Simulation summary

Ti2Ta2N5 (C2/m) was studied in r2SCAN, where its bulk modulus equals 274 GPa. Ca3SnBr3 (Pm-3m) was studied in r2SCAN, where its bulk modulus equals 30 GPa. monoclinic Ag2InAlTe4 (Pc) was studied in r2SCAN, where its bulk modulus equals 43 GPa. cubic SrLa3Te4 (Pm-3m) was studied in PBEsol, where its bulk modulus equals 56 GPa. Within r2SCAN+rVV10, CrO3 (Pnma) is found to have a bulk modulus of 26 GPa. monoclinic ZnSi2PN5 (P21) was studied in r2SCAN, where its bulk modulus equals 156 GPa. trigonal Mo2AsTe4 (P-3m1) was studied in r2SCAN+rVV10, where its bulk modulus equals 38 GPa. Within r2SCAN, cubic AgSbO3 (F-43m) is found to have a bulk modulus of 150 GPa. Ra6TmAc(BO3)6 (R-3) was studied in r2SCAN, where its bulk modulus equals 65 GPa. Within r2SCAN, cubic Cu2Si (Fm-3m) is found to have a bulk modulus of 130 GPa. orthorhombic ordered Ir2Te0.5Se2.5 (P21212) was studied in r2SCAN+rVV10, where its bulk modulus equals 157 GPa. Within r2SCAN, Zn3WS4 (P-43m) is found to have a bulk modulus of 79 GPa. Within r2SCAN, KZr5N6 (P-3m1) is found to have a bulk modulus of 181 GPa. Within r2SCAN, tetragonal Hf4CoSi (P4/mcc) is found to have a bulk modulus of 139 GPa. hexagonal LuTaN2 (P63/mmc) was studied in r2SCAN, where its bulk modulus equals 276 GPa. Within r2SCAN, monoclinic GaVO4 (Cc) is found to have a bulk modulus of 17 GPa. Within r2SCAN+rVV10, rhombohedral YThGeAs (R3m) is found to have a bulk modulus of 85 GPa. tetragonal La2Cu2O5 (P42/m) was studied in r2SCAN+U, where its bulk modulus equals 139 GPa. orthorhombic Mg3Zr9C2N10 (Cmmm) was studied in r2SCAN, where its bulk modulus equals 238 GPa. Within r2SCAN, hexagonal Li4IrN2 (P63/mmc) is found to have a bulk modulus of 59 GPa. Within r2SCAN+rVV10, cubic GeMo4Se8 (F-43m) is found to have a bulk modulus of 86 GPa. monoclinic ordered Sn0.5Ge0.5Te (Cm) was studied in r2SCAN+rVV10, where its bulk modulus equals 35 GPa. monoclinic TeS2O8 (C2/c) was studied in r2SCAN+rVV10, where its bulk modulus equals 21 GPa. Within r2SCAN, Ni3ZnAl2 (P-3m1) is found to have a bulk modulus of 173 GPa.